DFT results

GGA-PBE run on ordered Ta₀.₅Nb₀.₅N (Pmm2) finished: lattice parameter along the a axis = 2.891 angstrom, b-axis length = 2.957 angstrom, c-axis length = 5.119 angstrom, density = 11.45 g/cm3, avg. NN distance rNN = 2.228 angstrom
rev-vdW-DF2 run on ordered Cd₀.₅Zn₀.₅GeO₂ (P4mm), pressure: 3 GPa finished: electronic DOS in a window of about ±0.4 eV centered on the Fermi energy = 0.089 states/eV per atom
LDA run on CrMnSe₂ (P-3m1), pressure: 10 GPa (remark: not the ground state) finished: atomic volume = 15.1 A^3/atom
GGA-PBE run on cubic Li3Bi (Fm-3m) finished: mh* (harmonic average over directions) = 0.218 m₀
PBE+D3(BJ) run on CdCl₂ (R-3m), lattice fixed to that of CdBr₂ finished: Hill shear modulus = 4.04 GPa, Hill-averaged Young's modulus = 9.78 GPa, elastic modulus C11 = 36.25 GPa, elastic modulus C12 = 13.84 GPa, elastic modulus C13 = -0.75 GPa
EAM (force field) run on FePt2Ni (P4/mmm), +2.4% uniaxial strain along [001] finished: strain energy = 1.308 meV/atom, uniaxial stress σ (positive in tension) = 1.482 GPa
GGA-PBEsol run on Zr3Si3N8 (P-6), on the lattice of Ge3Si3N8 finished: avg. NN distance rNN = 1.778 angstrom, average nearest-neighbor distance at the 4-coordinate Zr site = 2.025 angstrom
LDA run on face-centered cubic Rh finished: K0 = 318 GPa [observed: bulk modulus 270.4 GPa (measurement temperature between 1 and 300 K)]